Calculated properties

| Crystal | Symmetry | Case | Method | Remark | E_vac − EF [eV] |
|---|---|---|---|---|---|
| AuPd₂Si₄ | R-3m, no. 166 | (11-20) slab, 9.7 Å thick film | PBEsol | - | 4.62 |
| Ni₃La₂Si₂ | C2/m, no. 12 | (001) slab, 11.9 Å thick film | PBEsol | - | 3.79 |
| Zn₆Zr₅Y | Immm, no. 71 | (001) slab, 14.1 Å thick film | WC | - | 3.34 |
| HgLi₂HF₆ | C2/m, no. 12 | (100) slab, 5.6 Å thick film | PBEsol | - | 7.75 |
| MnMoAs | F-43m, no. 216 | (110) slab, 11.9 Å thick film | PBEsol | doubtful | 4.47 |
| La₂GeS₅ | Pbam, no. 55 | (100) slab, 11.6 Å thick film | PBEsol | - | 5.44 |
| CoPdSi | P4/nmm | (100) surface, 14.0 Å film | PBEsol | - | 4.81 |
| ZnCuIrSr | R3m, no. 160 | (11-20) slab, 10.7 Å thick film | mBEEF | - | 3.57 |
| Zr₈Sc | P6/mmm, no. 191 | (10-10) slab, 14.9 Å thick film | HSE12 | - | 4.37 |
| Ag₈Y | I4/mmm, no. 139 | (100) slab, 8.8 Å thick film | HSE06 | - | 4.24 |
| AlNiPt₂Co₂ | - | (010)-oriented film, ~7 Å thick, indexed on the ordered crystal's axes | PBEsol | - | 5.02 |
| Sr2BiF2 | - | (101) film, about 8 Å thick (on the ordered crystal's own axes), with N for the outermost F | HSE06 | - | 3.85 |
| VNiGe | Pnma | (001) surface, 10.5 Å film | HSE06 | - | 4.50 |
| In₄SbSe₃ | I4/mmm, no. 139 | (100) slab, 11.8 Å thick film | r2SCAN | - | 4.27 |
| WNi4 | I4/m | (101) surface, 11.9 Å film | LDA | - | 5.07 |
| Ca4AuSnN2 | Amm2 | (010) surface, 3.5 Å film | PBEsol | doubtful: the cells may differ in a second way, such as a distortion that only some of them made, so their differences needn't come from the stated change | 2.66 |